Zr3ScN (Cmcm) | GGA-PBE | V/N 19.3 Å³/atom
ZrNb7N8 (P2/m) | PET-OMat-S (machine-learned potential) | V/N 11.2 Å³/atom
Ni$_6$GeSi$_5$ (Pmm2, #25) | SevenNet-l3i5 (machine-learned potential) (remark: doubtful: it relaxed to a cell whose proportions differ from the given one's by over 8%) | V/N 12.0 Å³/atom
TiSiO$_4$ (titanium orthosilicate) (Cmmm, #65) | PET-MAD-S 1.6+D3(BJ) (machine-learned potential) | V/N 9.0 Å³/atom
MnCr$_2$Se$_2$O$_{10}$ (C2/m, #12) | PBE+U | V/N 13.7 Å³/atom
GaB$_2$N$_3$ (P-6m2, #187) | r²SCAN+D3(BJ) | V/N 10.9 Å³/atom
InGaSe$_2$ (P-6m2, #187) | SevenNet-0+D3(BJ) (machine-learned potential) | V/N 27.3 Å³/atom
TiPdSi$_2$ (Pmn2$_1$, #31), +3% uniaxial strain along [100] | PET-MAD-S 1.6 (machine-learned potential) | V/N 14.3 Å³/atom
Na$_2$ScMnF$_7$ (Ima2, #46) | PBE+U | V/N 14.7 Å³/atom
B20 cobalt monosilicide | GGA-PBEsol | V/N 10.5 Å³/atom
ScGaIn$_2$O$_6$ (R3, #146) | GGA-PBEsol | V/N 11.7 Å³/atom
TaHf$_2$V$_2$N$_5$ (R3m, #160), at 4 GPa | GGA-PBE | V/N 10.2 Å³/atom
Cr2CoPb (Fm-3m) | optB86b-vdW | V/N 15.2 Å³/atom
Al$_2$AsSb (P3m1, #156), +2% uniaxial strain along [1-100] | DFT-LDA | V/N 25.8 Å³/atom
PtNi5 (Pmmm), -1% uniaxial strain along [001] | GGA-PBE | V/N 11.8 Å³/atom
Ca$_2$H$_3$PO$_6$ (P-62m, #189) | r²SCAN | V/N 10.4 Å³/atom
PbZrO$_2$Se (P4/mmm, #123) | r²SCAN | V/N 19.0 Å³/atom
Ba$_2$FeTaO$_6$ (barium iron tantalate) (P4/mmm, #123), +2.4% uniaxial strain along [100] | MACE-MPA-0 (machine-learned potential) (remark: not the ground state) | V/N 14.1 Å³/atom
Ba$_2$ZrSnO$_6$ (P4/mmm, #123), -2.4% biaxial strain in the (110) plane | SevenNet-0 (machine-learned potential) | V/N 14.6 Å³/atom
Sn3Ge4C (P3m1), -0.75% biaxial strain in the (10-10) plane | DFT-LDA | V/N 22.5 Å³/atom
Ga2NAs (P3m1) | MACE-MPA-0 (machine-learned potential) | V/N 17.3 Å³/atom
NaCo5O3F5 (Cm), uniaxial strain ε = +1.5% along [010] | SevenNet-0 (machine-learned potential) (remark: not the ground state) | V/N 12.2 Å³/atom
Mg2Zn5O7 (R3m), at 16 GPa | PET-OMAD-S+D3(BJ) (machine-learned potential) | V/N 10.6 Å³/atom
MoTaTe$_4$ (P-6m2, #187), +2% biaxial strain in the (0001) plane | rev-vdW-DF2 | V/N 26.8 Å³/atom